Calculations on CeCdIn [P-3m1] with r2SCAN meta-GGA yield a B$_{0}$ of 54 GPa.
With r2SCAN+rVV10, we obtain for monoclinic K$_{2}$ZrTe$_{3}$ [P2$_{1}$/c, monoclinic] a B$_{0}$ of 18 GPa.
Calculations on orthorhombic SrNiAl$_{4}$ [Cmcm, orthorhombic] with r2SCAN meta-GGA yield a B$_{0}$ of 72 GPa.
With r2SCAN meta-GGA, we obtain for hexagonal DyAlCO [P6$_{3}$mc, hexagonal] a B$_{0}$ of 167 GPa.
With r2SCAN meta-GGA, we obtain for monoclinic Na$_{2}$Lu$_{2}$B$_{2}$TeO$_{10}$ [P2$_{1}$/c, monoclinic] a B$_{0}$ of 115 GPa.
Calculations on monoclinic BiRuTe [P2$_{1}$/c, monoclinic] with r2SCAN meta-GGA yield a B$_{0}$ of 107 GPa.
With DFT (PBEsol), we obtain for tetragonal Ti$_{2}$NbSb [P4/mmm, tetragonal] a B$_{0}$ of 141 GPa.
With r2SCAN meta-GGA, we obtain for orthorhombic Zr$_{3}$CuC [Cmcm, orthorhombic] a B$_{0}$ of 138 GPa.